Within r2SCAN+rVV10, monoclinic VBa$_2$S$_4$ (P2$_1$/m) is found to have an electron density of states mass of 3.6 m_e, an effective density of conduction states at 300 K of 1.7e+20 per cm³, a distance to the next conduction band of its spin of 0.01 eV, a distance to the conduction bottom of the other spin of 0.68 eV, a hole mass of 7.9 m_e and a hole density of states mass of 7.3 m_e.

Ba6Si2Sb (Immm) was studied in DFT (r2SCAN), where its plasma frequency equals 1.05 eV, its rms Fermi velocity equals 2.24 ×10⁵ m/s, its resistivity times mean free path equals 112 ×10⁻¹⁶ Ω m², its lowest plasma frequency equals 0.88 eV, its highest plasma frequency equals 1.31 eV and its resistivity times mean free path along best axis equals 72.1 ×10⁻¹⁶ Ω m².

Within r2SCAN+rVV10, tetragonal Bi$_2$Ca$_2$Ra$_2$S (I4/mmm) is found to have a distance to the next valence band of 0.00 eV.

orthorhombic Ag$_6$ZrSc (Pmm2) was studied in DFT (r2SCAN) (remark: metallic, and in good metals electrons carry most of the heat), where its bulk over shear modulus equals 2.86, its longitudinal sound speed equals 4.22 km/s, its transverse sound speed equals 2.06 km/s, its mean sound speed equals 2.32 km/s, its Debye temperature equals 262 K and its minimum lattice thermal conductivity equals 0.67 W/(m K).

Within DFT (r2SCAN), MnInSn2S5 (P21) is found to have a Curie Weiss temperature of -294 K.

Within DFT (r2SCAN), tetragonal SnVSc (P4/nmm) is found to have a sizes of spin moments (with spin-orbit coupling, V) of 1.95 μB.

hexagonal LuEuGe$_4$N$_7$ (P6$_3$mc) was studied in DFT (r2SCAN), where its magnetisation equals 0.48 T and its spin polarisation at Fermi level equals 85 %.

Within DFT (r2SCAN), tetragonal Pd$_5$YS (P4/mmm) is found to have an absorption of a small sphere in water (400 to 700 nm) of 16 μm²/μm³ and an absorption of a small sphere in water (700 to 1350 nm) of 4.3 μm²/μm³.

Within DFT (r2SCAN), monoclinic ScYLa$_2$ (C2/m) is found to have an elastic constant (C46) of 11.4 GPa.

Within DFT (r2SCAN), tetragonal Sn$_2$CuRhLa (P4/nmm) is found to have a states at Fermi level with spin-orbit coupling of 0.47 per eV per atom.

orthorhombic Ga$_2$In$_2$Y$_5$ (Cmce) was studied in DFT (r2SCAN), where its resistivity times mean free path along worst axis equals 42.7 ×10⁻¹⁶ Ω m².

Within DFT (r2SCAN), hexagonal Zn$_3$Au$_2$Gd (P6/mmm) is found to have a unscreened plasma energy of free electrons of 5.33 eV, a least unscreened plasma energy over polarisations of 4.74 eV, a lowest plasmon of 10.71 eV, a plasmonic quality −ε1/ε2 at 633 nm of 0.65, a sunlight absorbed by an opaque piece of 34 % and a daylight through a 10 nm film of 38 %.